First-principles data

Ti₅N₄ (space group I4/m, no. 87) by DFT (r2SCAN) -> atomic volume 10.5 Å^3/atom
CaAl₂Si₂ (space group P3̄m1, no. 164) by DFT (r2SCAN) -> D_calc 2.37 g/cm3, E_hull (compound itself excluded from the hull) -69 meV/atom, E_coh 4.08 eV/atom, DOS at the Fermi level 0.09 per eV per atom